First-principles data

Crystal  Symmetry  System  Theory  Remark  Result  experiment
In2TeSe  R3m  free-standing 2D crystal, 1 monolayer  HSE06@PBE  doubtful  VBM depth below vacuum 5.68 eV  -
hafnium zirconate  Pc  -  HSE06@PBE  -  theoretical band gap 5.91 eV  -
LiBaBi  P-62m  (10-10) surface, 21.8 Å film  PBEsol  -  VBM depth below vacuum 2.64 eV  -
ZnSiSb2  R3m  (11-20) surface, 6.4 Å film  PBEsol  doubtful: it includes the strain energy of another functional's geometry  E_surf 0.44 J m-2  -
alpha-cristobalite-like carbon dioxide  -  (001) surface, 16.9 Å slab  LDA  doubtful: it includes the strain energy of another functional's geometry  E_surf -0.13 J m-2  -
SnSi2  P3m1  -  MACE-MPA-0 (machine-learned potential)  -  volume per atom 25.1 Å³/atom  -
Cu3Pt  Pm-3m  (111) surface, 8.6 Å film  PBE  -  WF 4.95 eV  -
bct elemental tin  I4/mmm  (110) surface, 10.3 Å slab  PBE+SOC  doubtful: it includes the strain energy of another functional's geometry  E_surf 0.38 J m-2  Sn (phase not stated): mean surface energy = 0.68 J/m² (at melting point)
WGeSi  I4mm  -  PET-OMAD-S (machine-learned potential)  -  formation energy -0.22 eV per atom  -
fluorite-type cobalt disilicide  Fm-3m  (110) surface, 11.4 Å slab  PET-OMat-S (machine-learned potential)  -  E_surf 1.64 J m-2  -
RuGeS  Pmn21  (100) surface, 7.4 Å slab  PBE  -  mean distance to the closest neighbouring atom 2.343 Å; extent of the slab's atomic coordinates along the surface normal 6.332 Å; minimum nearest-neighbour distance 2.249 Å  -
In6N5P  P3m1  -  PET-OMat-S (machine-learned potential)  -  second-order elastic constant C44 37.01 GPa; νH 0.319; Vickers hardness (empirical model) 6.375 GPa  -
HfTiS4  P2/m  free-standing 2D crystal, 1 monolayer  LDA  doubtful  average electron effective mass 0.35 m₀  -
Hg2AsI  R3m  -  WC  -  electronic DOS in a window of about ±0.2 eV centered on the Fermi energy 0.086 states/eV per atom  -
Al2In4P2As3Sb  P1  -  PBEsol+D3  -  average electron effective mass 0.07 m₀  -
Mo2SSeTe2  P3m1  neutral Vac_Te (site 2 of 2), cell size N_atoms = 24  PBE+D3(BJ)  -  theoretical occupied-unoccupied gap 0.000 eV  -
2H-indium(III) arsenide  -  (10-10) surface, 7.4 Å slab  PBEsol  -  E_surf 0.46 J m-2  InAs (F-43m): surface energy = 0.43 J/m² (single crystal, (110) face, indentation)
TiTaNbC3  I4mm  neutral Ti vacancy, 30-atom cell  PBEsol  -  electronic DOS in a window of about ±0.4 eV centered on the Fermi energy 0.277 states/eV per atom  -
sodium thiochromite  R-3m  Cl_S, -3% (0001) epitaxial strain, dopant fraction 1/14  PBEsol  -  net spin magnetic moment per cell 20 μ_B; maximum site-projected spin moment 2.509 μ_B  -
In2SeS  P-6m2  -  PBE+D3(BJ)  -  formation energy -0.54 eV per atom  -
ZrPtSe4  P2/m  free-standing 2D crystal, 4-layer stack  PBE+D3(BJ)  doubtful: the cells may differ in a second way, such as a distortion that only some of them made, so their differences needn't come from the stated change  mean distance to the closest neighbouring atom 2.558 Å; height difference Δz between the highest and lowest atoms 21.03 Å; average layer spacing d_avg 5.882 Å  -
Al3NPAs  P3m1  (11-20) surface, 7.3 Å slab  PBE  doubtful: it includes the strain energy of another functional's geometry  E_surf 0.32 J m-2  -
rhombohedral aluminium carbide  -  (11-20) surface, 5.0 Å slab  PBE+D3(BJ)  -  theoretical lowest direct band-gap energy E_dir 0.379 eV  -
Pd2Pt2GeSi3  Pm  -  WC  doubtful: it includes the strain energy of another functional's geometry  alloy formation enthalpy from the Pm parent compounds Pt4GeSi3 and Pd4GeSi3 -8.131 meV atom⁻¹  -
PbSiGeSn  Pmm2  -  PBEsol  -  theoretical band gap 0.00 eV  -
indium(III) nitride  -  neutral H_i, cell size N_atoms = 36  r2SCAN  -  maximum atomic displacement in the host lattice 0.220 Å  -
ruthenium ditelluride  Pa-3  Bi_Te, 1-in-16 replacement  PBEsol  doubtful: it includes the strain energy of another functional's geometry  energy of substitution 1.30 eV  -
Hf5CN4  R-3m  neutral N vacancy (site 1 of 2), 30-atom cell  PW91  -  electronic DOS in a window of about ±0.4 eV centered on the Fermi energy 0.263 states/eV per atom  -
Li2HCl  R-3m  -  PW91  -  average electron effective mass 0.47 m₀  -
TaW3Si8  Cmmm  (010) surface, 11.8 Å slab  PBEsol  -  E_surf 2.60 J m-2  -
MnCoSn2O6  R3  -  PBE+U  not the ground state  maximum site-projected spin moment 4.522 μ_B  -
ZnIn2Te4  I-4  Si substituting for In (site 1 of 2), under -1.6% of biaxial strain in the (001) plane, 1 in 10  PBE  -  unit-cell edge length a 6.149 Å; c 12.78 Å; average distance from the dopant site to its 4 nearest neighbors 2.603 Å; change in cell volume per atom -0.231 %  -